Computed values

CsGeI2Br (Pmmm, No. 47), (001)-plane biaxial strain: +2%, cell clamped out of plane by r²SCAN (remark: without LO-TO splitting) → highest phonon wavenumber at q = 0 (without LO–TO splitting) 132 cm-1